According to RPBE on rescaled r2SCAN geometries, a freestanding 1.77-nm-thick (100)-oriented thin film of cobalt disilicide in Fm-3m (13-atomic-layer slab, Si termination on both surfaces, 300 K, current ∥ [001]) (remark: not checked against measurements) has a width-normalized ballistic conductance at ΔEF = -0.2 eV of 19.6 G₀/nm, a width-normalized ballistic conductance at ΔEF = -0.1 eV of 19.6 G₀/nm, a width-normalized ballistic conductance at ΔEF = +0.1 eV of 17.9 G₀/nm and a width-normalized ballistic conductance at ΔEF = +0.2 eV of 16.6 G₀/nm.
At the RPBE on rescaled r2SCAN geometries level, a free-standing 0.76 nm thick (110) film of NiSi2 in Fm-3m (4 atomic layers, 300 K, current along [1-10]) (remark: not checked against measurements) shows a width-normalized ballistic conductance of 5.01 G₀/nm, a Sharvin conductance per unit area of 0.501 ×10¹⁵ S/m², a (G_bal/A)/(G_bal/A)_bulk of 0.842 and an electrical conductivity normalized to the bulk value for the same constant relaxation time of 0.824.